compound  symmetry  method  result
K$_{3}$Te$_{2}$S  P$\bar{6}$2m, no. 189  r²SCAN+rVV10  electrons per atom (filled shells, S 3p) 4.8; band centre from the valence band top (filled shells, S 3p) -2.45 eV
La-Ag-Al compound La$_{3}$Ag$_{3}$Al  C2/m, no. 12  r2SCAN  electrons per atom (filled shells, La 5d) 2.2; band centre from the Fermi level (filled shells, La 5d) -1.60 eV; electrons per atom (filled shells, La 4f) 0.1; band centre from the Fermi level (filled shells, La 4f) -1.43 eV; electrons per atom (filled shells, Ag 4d) 9.7; band centre from the Fermi level (filled shells, Ag 4d) -5.24 eV
indium gallium iodide InGa$_{5}$I$_{6}$  C2/m, no. 12  r²SCAN+rVV10  electrons per atom (filled shells, I 5p) 5.1; band centre from the valence band top (filled shells, I 5p) -2.97 eV
Sr8Bi2Sb3  Cmmm  r²SCAN+rVV10  electrons per atom (filled shells, Sb 5p) 4.9; band centre from the Fermi level (filled shells, Sb 5p) -2.37 eV